First-principles data

- Ba2PtAu (Amm2), at 6 GPa: r2SCAN meta-GGA lattice parameter a 4.610 Å, cell parameter along the c axis 11.47 Å, density 9.856 g/cc, mean NN distance 3.064 Å, minimum first-shell coordination distance d_min of Pt 2.932 Å, relative volume change -10.94 %
- Y2Se3 (yttrium(III) selenide) (C2/m): HSE06 hybrid DFT lattice parameter a 7.095 Å, lattice parameter b 12.27 Å, cell parameter along the c axis 7.039 Å, density 4.768 g/cc, mean NN distance 2.840 Å, lattice angle β of the conventional cell 109.5 degrees [expt.: Y2Se3 (Fddd): density = 5.13 g/cm³]
- wurtzite cadmium sulfide, +1% strain applied along the [11-20] axis: r2SCAN meta-GGA lattice parameter a 4.163 Å, cell parameter along the c axis 6.756 Å, density 4.698 g/cc, mean NN distance 2.548 Å, minimum first-shell coordination distance d_min of S 2.548 Å, maximum distance from S to its first-shell neighbors 2.554 Å [expt.: unstrained CdS (greenockite, hexagonal, P63mc): density = 4.82 g/cm³; unstrained CdS (wurtzite, P63mc): a = 4.16, c = 6.76 Å (300 K)]
- Al1 As1 B3 Sb3 (Pmm2): HSE06 hybrid DFT lattice parameter a 3.767 Å, lattice parameter b 7.546 Å, cell parameter along the c axis 5.410 Å, density 5.395 g/cc, mean NN distance 2.231 Å
- ordered Mg0.5Cd0.5SnP2 (I-4): r2SCAN meta-GGA lattice parameter a 5.918 Å, cell parameter along the c axis 11.54 Å, density 4.093 g/cc, mean NN distance 2.531 Å
- C4 O6 (P21/c), under an applied pressure of 8 GPa: r2SCAN+D3(BJ) lattice parameter a 4.367 Å, lattice parameter b 5.292 Å, cell parameter along the c axis 8.384 Å, density 2.704 g/cc, mean NN distance 1.274 Å, minimum first-shell coordination distance d_min of O 1.186 Å
- Al2 B3 N5 (I-4m2), under an applied pressure of 5 GPa: HSE06 hybrid DFT lattice parameter a 2.718 Å, cell parameter along the c axis 19.95 Å, density 3.525 g/cc, mean NN distance 1.668 Å, minimum first-shell coordination distance d_min of Al 1.806 Å, maximum distance from Al to its first-shell neighbors 1.816 Å
- LaPtSbO6 (P312), +1.6% biaxial strain in the (0001) plane: r2SCAN meta-GGA lattice parameter a 5.358 Å, cell parameter along the c axis 5.109 Å, density 7.213 g/cc, mean NN distance 2.060 Å, minimum first-shell coordination distance d_min of O 2.009 Å, maximum distance from O to its first-shell neighbors 2.027 Å
- Ca2 O8 Pb3 (C2/m), under an applied pressure of 5 GPa: r2SCAN meta-GGA lattice parameter a 11.34 Å, lattice parameter b 6.548 Å, cell parameter along the c axis 5.483 Å, density 7.268 g/cc, mean NN distance 2.173 Å, minimum first-shell coordination distance d_min of Ca 2.289 Å
- ordered Sc0.5Al0.5N (P-4m2), ε_biax = +1% in the (001) plane: r2SCAN meta-GGA lattice parameter a 3.294 Å, cell parameter along the c axis 4.602 Å, density 3.324 g/cc, mean NN distance 1.975 Å, minimum first-shell coordination distance d_min of Sc 2.086 Å, maximum distance from Sc to its first-shell neighbors 2.086 Å
- Bi1 I1 K2 O6 (Fm-3m): HSE06 hybrid DFT lattice parameter a 8.361 Å, density 5.796 g/cc, mean NN distance 2.135 Å
- B2 cobalt aluminide: r2SCAN meta-GGA lattice parameter a 2.823 Å, density 6.340 g/cc, mean NN distance 2.445 Å, minimum first-shell coordination distance d_min of Co 2.445 Å, maximum distance from Co to its first-shell neighbors 2.445 Å [expt.: a = 2.862 Å (CsCl type), density = 6.1 g/cm³]
- Ba1 Bi2 O6 Zr1 (R-3), under an applied pressure of 1.5 GPa: r2SCAN meta-GGA lattice parameter a 6.388 Å, cell parameter along the c axis 14.57 Å, density 7.181 g/cc, mean NN distance 2.197 Å, minimum first-shell coordination distance d_min of O 2.112 Å, maximum distance from O to its first-shell neighbors 2.112 Å
- cubic perovskite lithium tantalate: r2SCAN meta-GGA lattice parameter a 3.930 Å, density 6.453 g/cc, mean NN distance 2.128 Å, average nearest-neighbor distance around Li (CN = 12) 2.779 Å [expt.: LiTaO3 (trigonal, R3c): density = 7.45 g/cm³ (single crystal, 298 K)]
- Ca3 In2 Sn1 (Cmmm): r2SCAN meta-GGA lattice parameter a 5.460 Å, lattice parameter b 16.77 Å, cell parameter along the c axis 3.711 Å, density 4.579 g/cc, mean NN distance 3.266 Å
- ordered FrMnBr0.5Cl2.5 (Amm2): HSE06 hybrid DFT (remark: not the ground state) lattice parameter a 6.383 Å, lattice parameter b 7.610 Å, cell parameter along the c axis 13.16 Å, density 4.225 g/cc, mean NN distance 2.807 Å, average nearest-neighbor distance around Mn (CN = 6) 2.574 Å